hydroxylated m-ZrO<sub>2</sub>(-111) slab with 4.5 bridge-bonded OH per nm² of surface, surface Zr atom (bonded to 6 O, and to F of the adsorbate; 1.6 Å below the adsorbate-free surface's top heavy atom) beside reacted CF3COOH (split into C2F3O2 (on Zr) and H (on O)), adsorbed at a surface density of 0.75 × 10¹⁴ per cm²; HSE06 ΔSCF on r2SCAN+rVV10 geometries (remark: its lab check passed, but had no case like this; its calibration, in a metal, may not carry over; other products may be lower; less sure for a transition metal in a compound); Zr 3d5/2 core ionization energy (relative to the vacuum level of the surface with no adsorbate, calibrated using one experimental peak) 185.87 eV